DFT results

PBEsol gives CsGeTaS5 [P-1, no. 2] a volume of 26.0 Å³/atom.